crystal & symmetry & functional & remark & enthalpy of mixing ΔH$_{mix}$ from the P$\bar{4}$m2 end members In$_{2}$GaP$_{3}$ and In$_{2}$GaSb$_{3}$ [meV per atom] \\
\hline
In$_{8}$Ga$_{4}$Sb$_{5}$P$_{7}$ & C2 & HISS+SOC & doubtful: it includes the strain energy of another functional's geometry & 55.54 \\